Computed values

- anti-CdI2-type Ti₂O: r2SCAN mean surface energy of the equilibrium shape 1.91 J/m², share of the equilibrium shape on its main form of face 60 %, flatness of the equilibrium shape 1.1, elongation of the equilibrium shape 1, sphericity of the equilibrium shape 0.90, formation energy of a 5 nm particle -1.787 eV per atom
- CuRuO₄ (P2₁/c): r2SCAN mean surface energy of the equilibrium shape 0.897 J/m², share of the equilibrium shape on its main form of face 26 %, flatness of the equilibrium shape 1.03, elongation of the equilibrium shape 1.35, sphericity of the equilibrium shape 0.92, formation energy of a 5 nm particle -0.773 eV per atom
- Ti₅CuSn₃ (P6₃/mcm): PBEsol mean surface energy of the equilibrium shape 1.69 J/m², share of the equilibrium shape on its main form of face 48 %, flatness of the equilibrium shape 1, elongation of the equilibrium shape 1.06, sphericity of the equilibrium shape 0.94, formation energy of a 5 nm particle -0.171 eV per atom
- Sc₄ZnS₂ (Cmcm), face: (0 0 1): r2SCAN mean surface energy of the equilibrium shape 1.07 J/m², share of the equilibrium shape on its main form of face 54 %, flatness of the equilibrium shape 1.016, elongation of the equilibrium shape 1.14, sphericity of the equilibrium shape 0.90, formation energy of a 5 nm particle -1.163 eV per atom
- CaCdW₂O₈ (I-4): r2SCAN mean surface energy of the equilibrium shape 0.63 J/m², share of the equilibrium shape on its main form of face 36 %, flatness of the equilibrium shape 1.14, elongation of the equilibrium shape 1, sphericity of the equilibrium shape 0.943, formation energy of a 5 nm particle -2.397 eV per atom
- fersmite (CaNb₂O₆): r2SCAN+rVV10 mean surface energy of the equilibrium shape 1.19 J/m², share of the equilibrium shape on its main form of face 67 %, flatness of the equilibrium shape 1.18, elongation of the equilibrium shape 1.01, sphericity of the equilibrium shape 0.91, formation energy of a 5 nm particle -3.051 eV per atom
- SbTeSe4 (P2/m): PBEsol mean surface energy of the equilibrium shape 0.158 J/m², share of the equilibrium shape on its main form of face 65 %, flatness of the equilibrium shape 3.77, elongation of the equilibrium shape 1.07, sphericity of the equilibrium shape 0.68, formation energy of a 5 nm particle -0.043 eV per atom
- EuGd₂BeO₅ (Pnma): r2SCAN mean surface energy of the equilibrium shape 1.01 J/m², share of the equilibrium shape on its main form of face 35 %, flatness of the equilibrium shape 1.25, elongation of the equilibrium shape 1.043, sphericity of the equilibrium shape 0.94, formation energy of a 5 nm particle -3.220 eV per atom